Computed values

crystal & space group & system & method & remark & result \\
\hline
Co$_{2}$AlSi & P4/mmm & (110) surface, t$_{film}$ = 7.6 Å & GGA-PBEsol & - & density of states within about 0.2 eV of the Fermi energy 0.875 states/eV per atom \\
RhCoPt$_{2}$ & R$\bar{3}$m & - & r²SCAN & - & density of states within about 0.2 eV of the Fermi energy 1.129 states/eV per atom; ⟨v$_{F}$⟩ 3.796 10⁵ m/s; spin polarization ratio near the Fermi energy -24.10 %; largest on-site spin moment 2.156 μ_B \\
VIr$_{2}$Zn & P4/mmm & (110) surface, t$_{film}$ = 3.9 Å & r²SCAN & - & density of states within about 0.2 eV of the Fermi energy 0.703 states/eV per atom \\
In$_{3}$Ga$_{4}$Ge$_{2}$ & P$\bar{6}$2m & (10$\bar{1}$0) surface, t$_{film}$ = 6.3 Å & r²SCAN & - & density of states within about 0.2 eV of the Fermi energy 0.311 states/eV per atom \\
RhPd4Zn5 & P4/mmm & (101) surface, 5.9 Å film & HSE & - & density of states within about 0.2 eV of the Fermi energy 0.276 states/eV per atom \\
Sr$_{3}$Pt$_{4}$Ge$_{2}$ & C2/m & (110) surface, t$_{film}$ = 7.9 Å & r²SCAN & - & density of states within about 0.2 eV of the Fermi energy 0.469 states/eV per atom \\
Zr$_{2}$VFe$_{3}$ & P6$_{3}$/mmc & (10$\bar{1}$0) surface, t$_{film}$ = 4.3 Å & r²SCAN & doubtful & density of states within about 0.2 eV of the Fermi energy 1.008 states/eV per atom; spin polarization ratio near the Fermi energy -6.53 %; largest on-site spin moment 2.803 μ_B \\
silver nickel oxide (AgNiO$_{2}$) & - & thin (001)-oriented layer, about 7 Å thick, orientation given in the ordered crystal's axes, with sodium in place of the outermost silver & GGA-PBEsol & - & density of states within about 0.2 eV of the Fermi energy 0.506 states/eV per atom; spin polarization ratio near the Fermi energy -67.16 %; largest on-site spin moment 0.355 μ_B \\
Hf$_{2}$ZnC & R$\bar{3}$m & (11$\bar{2}$0) surface, t$_{film}$ = 6.5 Å & r²SCAN & - & density of states within about 0.2 eV of the Fermi energy 0.665 states/eV per atom \\
TaCrN & P31m & - & r2SCAN+rVV10 & - & density of states within about 0.2 eV of the Fermi energy 0.626 states/eV per atom \\
Co$_{2}$PtSi$_{2}$ & P4/mbm & (100) surface, t$_{film}$ = 6.6 Å & r²SCAN & - & density of states within about 0.2 eV of the Fermi energy 0.561 states/eV per atom; spin polarization ratio near the Fermi energy -6.50 %; largest on-site spin moment 1.554 μ_B \\
copper diselenide (CuSe$_{2}$) & P6$_{3}$/mmc & (0001) surface, t$_{film}$ = 9.7 Å & SCAN+rVV10 & - & density of states within about 0.2 eV of the Fermi energy 0.919 states/eV per atom \\
cadmium monoxide (CdO) & - & thin (110)-oriented layer, roughly 11 Å in thickness, outermost Cd sites occupied by Hg & GGA-PBEsol & - & density of states within about 0.2 eV of the Fermi energy 0.161 states/eV per atom \\
WMo$_{2}$Ge$_{4}$Si$_{2}$ & Fmm2 & (100) surface, t$_{film}$ = 9.2 Å & GGA-PBEsol & - & density of states within about 0.2 eV of the Fermi energy 0.619 states/eV per atom \\
Sc$_{4}$ZrRu$_{5}$ & P4/mmm & (110) surface, t$_{film}$ = 9.0 Å & LDA & - & density of states within about 0.2 eV of the Fermi energy 1.020 states/eV per atom \\
Sc$_{2}$Pt$_{2}$Ga & Immm & (100) surface, t$_{film}$ = 8.5 Å & HSE & - & density of states within about 0.2 eV of the Fermi energy 0.534 states/eV per atom \\
LaSb & - & (110) film, about 15 Å thick, with Gd for the outermost La & r²SCAN & - & density of states within about 0.2 eV of the Fermi energy 0.398 states/eV per atom; spin polarization ratio near the Fermi energy 5.89 %; largest on-site spin moment 7.422 μ_B \\
YPd2Ga & Pnma & (001) surface, 8.3 Å film & optPBE-vdW & - & density of states within about 0.2 eV of the Fermi energy 0.520 states/eV per atom \\
Ni$_{3}$CuAl$_{2}$ & Cmmm & (100) surface, t$_{film}$ = 6.9 Å & HSE12s & - & density of states within about 0.2 eV of the Fermi energy 0.464 states/eV per atom \\
IrPt & - & (001) film, about 8 Å thick, with Rh for the outermost Ir & GGA-PBEsol & - & density of states within about 0.2 eV of the Fermi energy 1.347 states/eV per atom \\
LaPd5Al2 & I4/mmm & (100) surface, 4.2 Å film & HSE & doubtful & density of states within about 0.2 eV of the Fermi energy 0.446 states/eV per atom \\
Sc2HfZn6 & P6/mmm & - & r²SCAN & - & density of states within about 0.2 eV of the Fermi energy 0.680 states/eV per atom \\
Sc$_{2}$Ni$_{6}$B & Fm$\bar{3}$m & (111) surface, t$_{film}$ = 17.3 Å & HSE & - & density of states within about 0.2 eV of the Fermi energy 0.399 states/eV per atom \\
Nb4NiInC2 & P-6m2 & - & GGA-PBEsol & - & density of states within about 0.2 eV of the Fermi energy 0.511 states/eV per atom; Hill-averaged shear modulus G$_{H}$ 81.45 GPa; E$_{Hill}$ 214.9 GPa; elastic stiffness coefficient c$_{11}$ 333.6 GPa; elastic stiffness coefficient c$_{12}$ 145.5 GPa; elastic stiffness coefficient c$_{13}$ 128.8 GPa \\